Calculations on ZnS(110) with an YB2 overlayer with r2SCAN meta-GGA yield an energy per unit interface area of -0.23 J/m2. With r2SCAN meta-GGA, we obtain for O-terminated diamond(111) with a Zr2Ni overlayer an energy per unit interface area of -4.70 J/m2. Calculations on MgAg on ZnO(10-10) with r2SCAN meta-GGA yield an energy per unit interface area of -2.42 J/m2. With r2SCAN meta-GGA, we obtain for c-BN(110) with a ZrVSi overlayer an energy per unit interface area of 3.06 J/m2. Calculations on GdSi2 on InGaP2(001) with r2SCAN meta-GGA yield an energy per unit interface area of -0.47 J/m2. Calculations on PtSn2 on AlGaAs2(110) with r2SCAN meta-GGA yield an energy per unit interface area of 0.80 J/m2. With r2SCAN meta-GGA, we obtain for TaMoN on 3C-SiC(001) an energy per unit interface area of 0.05 J/m2. Calculations on Si(111) with a TiCu overlayer with r2SCAN meta-GGA yield an energy per unit interface area of 0.21 J/m2. Calculations on CaSi on Si(001), with segregated Hf with r2SCAN meta-GGA yield an energy per unit interface area of 0.42 J/m2. Calculations on ZnS(110) with a PdTe overlayer with r2SCAN meta-GGA yield an energy per unit interface area of 0.85 J/m2. Calculations on ZnO(0001) with an YSe overlayer with r2SCAN meta-GGA yield an energy per unit interface area of -2.75 J/m2. With r2SCAN meta-GGA, we obtain for MoSi2 on Si(110), with segregated Li an energy per unit interface area of 1.49 J/m2. With r2SCAN meta-GGA, we obtain for SiGe(110) with a TiPdGe overlayer an energy per unit interface area of 0.89 J/m2. With r2SCAN meta-GGA, we obtain for 6H-SiC(0001) with a Zr2Ga overlayer an energy per unit interface area of 1.13 J/m2. With r2SCAN meta-GGA, we obtain for β-Ga2O3(001) with a BaGe6 overlayer an energy per unit interface area of -0.57 J/m2. With r2SCAN meta-GGA, we obtain for 6H-SiC(0001) with a ZrNi3 overlayer an energy per unit interface area of 0.96 J/m2. With r2SCAN meta-GGA, we obtain for Bi on β-Ga2O3(-201) an energy per unit interface area of 1.15 J/m2. With r2SCAN meta-GGA, we obtain for 3C-SiC(001) with a RuZn3 overlayer an energy per unit interface area of 2.00 J/m2. Calculations on WP2 on 3C-SiC(110) with r2SCAN meta-GGA yield an energy per unit interface area of 2.65 J/m2. With r2SCAN meta-GGA, we obtain for c-BN(110) with an ErGa3 overlayer an energy per unit interface area of 3.01 J/m2. Calculations on Ga2AsSb(001) with a Be4B overlayer with r2SCAN meta-GGA yield an energy per unit interface area of 1.28 J/m2. With r2SCAN meta-GGA, we obtain for GaSb(001) with a TaSi2 overlayer an energy per unit interface area of 1.56 J/m2. Calculations on TiGa3 on AlGaN2(0001) with r2SCAN meta-GGA yield an energy per unit interface area of 0.98 J/m2. With r2SCAN meta-GGA, we obtain for Si(001) with a MoSi2 overlayer, with H segregation an energy per unit interface area of 1.71 J/m2. Calculations on Si(001) with a Ru2Si overlayer, with O segregation with r2SCAN meta-GGA yield an energy per unit interface area of -1.05 J/m2. With r2SCAN meta-GGA, we obtain for ZnO(10-10) with a HfGa3 overlayer an energy per unit interface area of -1.03 J/m2. With r2SCAN meta-GGA, we obtain for Pt7Cu on 3C-SiC(110) an energy per unit interface area of 0.11 J/m2. With r2SCAN meta-GGA, we obtain for GaAs(110) with a Pd2B overlayer an energy per unit interface area of 0.62 J/m2. With r2SCAN meta-GGA, we obtain for CuZn on 4H-SiC(0001) an energy per unit interface area of 2.34 J/m2. With r2SCAN meta-GGA, we obtain for β-Ga2O3(010) with an AuPb2 overlayer an energy per unit interface area of 1.36 J/m2. With r2SCAN meta-GGA, we obtain for Ta on AlGaSb2(001) an energy per unit interface area of 0.82 J/m2. With r2SCAN meta-GGA, we obtain for c-BN(001) with a ScH2 overlayer an energy per unit interface area of 2.47 J/m2.